Computed values

| crystal | case | functional | remark | result |
|---|---|---|---|---|
| regular Ge-Si bond near the interface of SiO2 on Ge(001) | 0.2 Å deep in the a-SiO2 layer measured from interface 2, bonded to 2 Ge, 1 O and 1 Si | r2SCAN | one site in one model; one charge is only metastable; includes a wider rearrangement of the stack; the defect moves or rebonds away from this site; a lower state of another sort isn't counted; not converged with the cell's size; the same calculation in HSE06 missed its lab check | Et − Ev (+2/0), Ge -0.28 eV |
| interstitial H near the interface of pseudomorphic Ge on Si(001) | 5.8 Å into the Ge from interface 1, bonded to 2 Ge at charge +1, bonded to 1 Ge at charge -1 | TASK | one site in one model; one charge is only metastable; the same calculation in HSE06 missed its lab check | Et − Ev (+1/-1), Ge -0.04 eV |